Calculated properties

compound & space group & system & theory & remark & surface energy per unit area [J/m^2] & measured \\
\hline
tetragonal Sc$_{4}$SrZn$_{5}$ & P4/mmm, no. 123 & (101) surface, 10.0 Å thick layer & PET-OMat-S (machine-learned potential) & - & 1.09 & - \\
tetragonal BaFMnP & P4/nmm, no. 129 & (100) surface, 3.9 Å thick layer & DFT (LDA) & doubtful: it includes the strain energy of another functional's geometry & 0.77 & - \\
hexagonal C$_{2}$GaSTi$_{4}$ & P$\bar{6}$m2, no. 187 & (11$\bar{2}$0) surface, 6.2 Å thick layer & r2SCAN+D3(BJ)-ATM & - & 2.62 & - \\
Ag2HgSnS3Te & Cm & (010) surface, 4.1 Å film & BEEF-vdW & doubtful: it includes the strain energy of another functional's geometry & 0.32 & - \\
La3Zn2Ga & Cmmm & (100) surface, 5.2 Å film & r2SCAN+D3(BJ) & - & 1.01 & - \\
RbNa2Bi & Fm-3m & (110) surface, 14.1 Å film & DFT (LDA) & - & 0.44 & - \\
tetragonal AuZr$_{8}$ & I4/mmm, no. 139 & (100) surface, 19.1 Å thick layer & BEEF-vdW & doubtful: it includes the strain energy of another functional's geometry & 1.86 & - \\
tetragonal Au$_{3}$Hf$_{2}$Rh & P4mm, no. 99 & (110) surface, 9.8 Å thick layer & r2SCAN+SOC & doubtful: it includes the strain energy of another functional's geometry & 1.48 & - \\
orthorhombic CuNi & Pnma, no. 62 & (100) surface, 10.5 Å thick layer & MEAM (force field) & - & 1.58 & - \\
orthorhombic Al$_{2}$CoO$_{8}$Te & Cmmm, no. 65 & (010) surface, 9.5 Å thick layer & DFT-r2SCAN & - & 0.76 & - \\
tetragonal Ga$_{2}$LaPd$_{2}$ & P4/nmm, no. 129 & (100) surface, 4.4 Å thick layer & PET-OMAD-S (machine-learned potential) & - & 1.01 & - \\
hexagonal AlCo$_{3}$ & P$\bar{6}$m2, no. 187 & (11$\bar{2}$0) surface, 6.4 Å thick layer & PET-OMat-S (machine-learned potential) & - & 2.04 & - \\
tetragonal Si$_{2}$Ta$_{2}$W & P4/mbm, no. 127 & (101) surface, 12.4 Å thick layer & r2SCAN+SOC & doubtful: it includes the strain energy of another functional's geometry & 2.52 & - \\
rhombohedral As$_{2}$HfLa & R$\bar{3}$m, no. 166 & (11$\bar{2}$0) surface, 10.0 Å thick layer & PET-OMat-S (machine-learned potential) & - & 1.10 & - \\
tetragonal TaTi & P4/nmm, no. 129 & (001) surface, 19.3 Å thick layer & DFT-PBEsol & - & 1.66 & - \\
tetragonal Mo$_{3}$Nb$_{2}$Ti & P4/mmm, no. 123 & (110) surface, 6.7 Å thick layer & DFT-r2SCAN & - & 2.60 & - \\
rhombohedral CN$_{3}$Ti$_{2}$V$_{2}$ & R$\bar{3}$m, no. 166 & (11$\bar{2}$0) surface, 4.4 Å thick layer & DFT-r2SCAN & - & 2.94 & - \\
hexagonal CaIn$_{2}$LaRh$_{4}$ & P$\bar{6}$m2, no. 187 & (11$\bar{2}$0) surface, 4.5 Å thick layer & DFT-PBEsol & - & 1.19 & - \\
tetragonal C$_{4}$MoTi$_{4}$ & I4/m, no. 87 & (001) surface, 6.5 Å thick layer & HSEsol+SOC & doubtful: it includes the strain energy of another functional's geometry & 1.99 & - \\
omega-titanium & - & (10$\bar{1}$1) surface, 15.9 Å thick layer & DFT-PBEsol & - & 2.21 & Ti (phase not stated): mean surface energy = 1.69 J/m² (solid-vapor, at the melting point) \\
rhombohedral Li$_{2}$MgN$_{2}$Zn & R3m, no. 160 & (11$\bar{2}$0) surface, 8.7 Å thick layer & SCAN+rVV10 & doubtful: it includes the strain energy of another functional's geometry & 1.51 & - \\
tetragonal CaGaRh$_{2}$Si & P4/nmm, no. 129 & (100) surface, 8.2 Å thick layer & DFT-PBEsol & - & 1.50 & - \\
hexagonal InScZr & P6$_{3}$/mmc, no. 194 & (10$\bar{1}$0) surface, 17.3 Å thick layer & DFT-HSE06 & doubtful: it includes the strain energy of another functional's geometry & 1.38 & - \\
monoclinic Cl$_{2}$I$_{4}$Rb$_{2}$Zr & C2/m, no. 12 & (001) surface, 6.4 Å thick layer & DFT-HSE06 & - & 0.01 & - \\